[r²SCAN] Ti₂CH in No. 166: net magnetic moment μ = 0.00 μB/atom
[r²SCAN+rVV10] Rb4MgF6 in R-3c: net magnetic moment μ = 0.00 μB/atom
[r²SCAN+U] MgNiO₂ in No. 6: net magnetic moment μ = 0.00 μB/atom
[r²SCAN] Ni₅Ge₂Si in No. 139: net magnetic moment μ = 0.00 μB/atom
[r²SCAN] Pd₅Ge₄ in No. 148: net magnetic moment μ = 0.00 μB/atom
[r²SCAN+rVV10] MgBe3Te4 in P63mc: net magnetic moment μ = 0.00 μB/atom
[r²SCAN] Nb3In2C2 in P-3m1: net magnetic moment μ = 0.00 μB/atom
[r²SCANh] OsIrSiP₇ in No. 7: net magnetic moment μ = 0.00 μB/atom
[r²SCAN] Hf₁₂Al₄C₇ in No. 164: net magnetic moment μ = 0.00 μB/atom
[r²SCAN] La₂PtC in No. 63: net magnetic moment μ = 0.00 μB/atom
[r²SCAN+rVV10] MgCl2 in I-42d: net magnetic moment μ = 0.00 μB/atom
[HSE] LuAgI₄ in No. 13: net magnetic moment μ = 0.00 μB/atom
[r²SCAN] RbSc₄Zr₃N₈ in No. 194: net magnetic moment μ = 0.00 μB/atom
[r²SCAN] Li₄IrPtGa₂ in No. 160: net magnetic moment μ = 0.00 μB/atom
[HSE] Sr₇Ga₂Sn₂₃O₃₂ in No. 1: net magnetic moment μ = 0.00 μB/atom
[r²SCAN+rVV10] SnSiO₂F₄ in No. 2: net magnetic moment μ = 0.00 μB/atom
[r²SCAN] MgWOsZn in F-43m: net magnetic moment μ = 0.00 μB/atom
[r²SCAN] Cr₃Nb₉S₁₆ in No. 164 (remark: the magnetic order is undecided): net magnetic moment μ = 0.08 μB/atom
[r²SCAN] LiSr₃NH₄ in No. 140: net magnetic moment μ = 0.00 μB/atom
[r²SCAN] Hf₅Re₃Hg₃ in No. 107: net magnetic moment μ = 0.00 μB/atom
[r²SCAN] NaCa₃Hf₄N₈ in No. 166 (remark: the magnetic order is undecided): net magnetic moment μ = 0.04 μB/atom
[r²SCAN] Sc₂Th₅S₈ in No. 71: net magnetic moment μ = 0.00 μB/atom
[HSE] Sn₂Nb₂O₇ in No. 12: net magnetic moment μ = 0.00 μB/atom
[r²SCAN] Na2Ca3Al8Te16 in P222: net magnetic moment μ = 0.00 μB/atom
[r²SCAN] Nb₆AgBi in No. 200: net magnetic moment μ = 0.00 μB/atom
[r²SCAN] half-Heusler HfPtGe: net magnetic moment μ = 0.00 μB/atom
[r²SCAN+rVV10] Lu₅GaTe₄ in No. 12: net magnetic moment μ = 0.00 μB/atom
[r²SCAN] Li2Mg5Ga4Te12 in I-4: net magnetic moment μ = 0.00 μB/atom
[r²SCAN+rVV10] Cu₃Te₄ in No. 111: net magnetic moment μ = 0.00 μB/atom
[r²SCAN+U] K₂FeTiO₄ in No. 29: net magnetic moment μ = 0.00 μB/atom
[r²SCAN+rVV10] Hf₂Te in No. 129: net magnetic moment μ = 0.00 μB/atom
[r²SCAN+rVV10] KBa₆CaBi₃Te₃ in No. 146: net magnetic moment μ = 0.00 μB/atom